| Formula | Symmetry | Theory | Formation energy [eV/atom] |
|---|---|---|---|
| hexagonal Lu5Si3 | P63/mcm, No. 193 | OFR2 | -0.73 |